4-layer stack of BN in Ab Bc Ab Ba stacking, anion positions in capital letters, lowest atomic plane first by HSE06 on r²SCAN+rVV10 geometries (remark: not checked against measurements) => mean electrostatic potential at layer 2's atoms minus layer 1's (from the bottom) 130.2 mV, mean electrostatic potential at layer 3's atoms minus layer 2's (from the bottom) -111.4 mV, mean electrostatic potential at layer 4's atoms minus layer 3's (from the bottom) -23.3 mV
5-layer stack of MoS2 in AbA BcB CbC BaB AbA stacking, anion positions in capital letters, lowest atomic plane first by HSE06 on r²SCAN+rVV10 geometries (remark: not checked against measurements) => mean electrostatic potential at layer 2's atoms minus layer 1's (from the bottom) -43.8 mV, mean electrostatic potential at layer 3's atoms minus layer 2's (from the bottom) -0.6 mV, mean electrostatic potential at layer 4's atoms minus layer 3's (from the bottom) -51.3 mV, mean electrostatic potential at layer 5's atoms minus layer 4's (from the bottom) -7.5 mV
5-layer stack of WSe2 in AbA BcB CbC AcA CaC stacking, anion positions in capital letters, lowest atomic plane first by rev-vdW-DF2 with spin-orbit coupling (remark: not checked against measurements) => mean electrostatic potential at layer 2's atoms minus layer 1's (from the bottom) -41.7 mV, mean electrostatic potential at layer 3's atoms minus layer 2's (from the bottom) 0.0 mV, mean electrostatic potential at layer 4's atoms minus layer 3's (from the bottom) 50.9 mV, mean electrostatic potential at layer 5's atoms minus layer 4's (from the bottom) -8.8 mV
4-layer stack of InSe in AbbA BccB CbbC AccA stacking, anion positions in capital letters, lowest atomic plane first by optB86b-vdW (remark: not checked against measurements) => mean electrostatic potential at layer 2's atoms minus layer 1's (from the bottom) 7.5 mV, mean electrostatic potential at layer 3's atoms minus layer 2's (from the bottom) 0.0 mV, mean electrostatic potential at layer 4's atoms minus layer 3's (from the bottom) -7.5 mV
5-layer stack of WS2 in AbA BcB CbC AcA CaC stacking, anion positions in capital letters, lowest atomic plane first by rev-vdW-DF2 (remark: not checked against measurements) => mean electrostatic potential at layer 2's atoms minus layer 1's (from the bottom) -52.4 mV, mean electrostatic potential at layer 3's atoms minus layer 2's (from the bottom) 0.1 mV, mean electrostatic potential at layer 4's atoms minus layer 3's (from the bottom) 60.6 mV, mean electrostatic potential at layer 5's atoms minus layer 4's (from the bottom) -8.3 mV
MoSe2 (3 layers, stacking AbA/CaC/AbA), anion positions in capital letters, lowest atomic plane first by rev-vdW-DF2 with spin-orbit coupling (remark: not checked against measurements) => mean electrostatic potential at layer 2's atoms minus layer 1's (from the bottom) 60.7 mV, mean electrostatic potential at layer 3's atoms minus layer 2's (from the bottom) -60.7 mV
stack of α-In2Se3-type Ga2Se3 (fourfold side up), α-In2Se3-type Ga2Se3 (fourfold side up) and α-In2Se3-type Ga2Se3 (fourfold side down) (bottom to top) in AcBbA BaCcB CaAbC stacking, anion positions in capital letters, lowest atomic plane first by LDA (remark: not checked against measurements; rough, as the gap is nearly or fully closed) => mean electrostatic potential at layer 2's atoms minus layer 1's (from the bottom) 872.3 mV, mean electrostatic potential at layer 3's atoms minus layer 2's (from the bottom) -121.0 mV
4-layer stack of H-MoTe2 in AbA CaC BcB CbC stacking, anion positions in capital letters, lowest atomic plane first by rev-vdW-DF2 (remark: not checked against measurements) => mean electrostatic potential at layer 2's atoms minus layer 1's (from the bottom) 65.8 mV, mean electrostatic potential at layer 3's atoms minus layer 2's (from the bottom) 57.1 mV, mean electrostatic potential at layer 4's atoms minus layer 3's (from the bottom) -7.7 mV